Calculated properties

| Crystal | Case | Functional | Remark | Result |
|---|---|---|---|---|
| amorphous SiO2 with 1.4 free OH per nm² | etch step (*O)SiF3 + HF(g) + H2O(g) → *OH + H2O(g) + SiF4(g) (HF breaking the last Si-O back bond, with H2O as the proton's relay; once the site has reacted with 2 HF), at the Si that starts bonded to F at 1.56, F at 1.57, F at 1.58 and O at 1.59 Å, whose 1.59 Å bond breaks, 1.45 nm² cell | r2SCAN+rVV10 | a lower adsorbed state, with the proton already passed, may exist; one patch of a glass that a learned potential made; one site of one small amorphous model; the saddle covers only a later part of the step; the surface is metastable, as it has a lower form | zero-point correction to the activation barrier (from the adsorbed state) -0.09 eV |
| otherwise adsorbate-free Si(001) 2×1 surface with one Ge atom in the subsurface directly under the adsorption site | reaction GeH3* → GeH2* + H* (decomposition of an adsorbed fragment; the group's H moves to a surface Si atom that is two bonds from its site, and its Ge atom bonds to a surface Si atom that is three or more bonds from its site) at the two atoms of one dimer (Si-GeH3 and Si-H), 2.36 nm² surface cell | r2SCAN+rVV10 | other bonds change too; the saddle covers only part of the step; the saddle may be that of another motion | zero-point correction to the activation barrier -0.10 eV |
| otherwise hydrogen-terminated Si(001) 2x1 surface | reaction BH3(g) → BH2* + H* (dissociative adsorption) at the two atoms of one dimer (bare Si and bare Si), 2.36 nm² surface cell | r2SCAN+rVV10 | the saddle covers only a later part of the step | zero-point correction to the activation barrier (from the start of the path) -0.04 eV; zero-point correction to the transition-state energy (relative to the separated reactants) 0.06 eV |
| amorphous Si3N4 with 4.3 NH2 and 4.3 NH per nm² | etch step (*N)3SiF + H2O(g) → (*N)2SiF(OH) + *NH (H2O breaking the Si-N back bond), at a site where one Si atom starts bonded to F at 1.59, N at 1.73, N at 1.76, N at 1.78 Å, 1.16 nm² cell | r2SCAN+rVV10 | one patch of a glass that a learned potential made; one site of one small amorphous model; the surface is metastable, as it has a lower form | zero-point correction to the activation barrier (from the adsorbed state) -0.06 eV; zero-point correction to the transition-state energy (relative to the separated reactants) 0.02 eV; zero-point correction to the adsorption energy before reaction 0.09 eV |
| chlorinated (-111) facet of m-HfO2 carrying 9.2 Cl per square nanometre | ligand transfer Cl* + HCOOH → HCOO* + HCl, which hands HCOO to a top Hf atom (originally bonded to 4 O and 3 Cl), 1.31 nm² surface cell | r2SCAN+rVV10 | includes the strain of a crowded layer | zero-point correction to the activation barrier (from the adsorbed state) -0.09 eV; zero-point correction to the transition-state energy (relative to the separated reactants) -0.03 eV; zero-point correction to the adsorption energy before reaction 0.06 eV |
| clean AlN(11-20) surface | reaction Si (adatom) + Al (top layer) → Si (top layer) + Al (adatom) (an adatom's exchange into the top layer), 1.07 nm² surface cell | r2SCAN+rVV10 | its electronic state is in doubt | zero-point correction to the activation barrier -0.04 eV |